Simulation summary

polar orthorhombic hafnium(IV) oxide in No. 29, silicon substituting for hafnium next to carbon substituting for oxygen, charge +1, at a 4-fold site of O, C1 symmetry, local vibrational mode: the 2nd highest of 4, mainly a stretch of O-Si by r2SCAN meta-GGA (remark: its lab check passed, but had no case like this) => ¹²C→¹³C isotope shift of the harmonic frequency for the defect's C atom -1.0 cm^-1, ²⁸Si→³⁰Si isotope shift of the harmonic frequency for the defect's Si atom -8.4 cm^-1, harmonic wavenumber shift Δν for ¹⁸O-for-¹⁶O substitution at one oxygen atom 1.66 Å from the defect's silicon -18.8 cm^-1
α-cristobalite SiO2(101) with 4.9 NH2 per nm², band of the N-C stretch of CH2 bonded to C and N (mixed with the N-C stretch of CH3 bonded to N; 2 modes per cell) at the reacting site after the step N-H* + Hf(NEtMe)4 → N-Hf(NEtMe)3* + HNEtMe, 1.6 nm² cell by r2SCAN+rVV10 (remark: one of several forms of this termination; the product may have lower forms) => mean bond distance of the stretching bonds 1.453 Å, Cartesian IFC between the bonded atoms in the bond direction 18.6 eV/Å², assigned motion's contribution to the vibrational band 42 %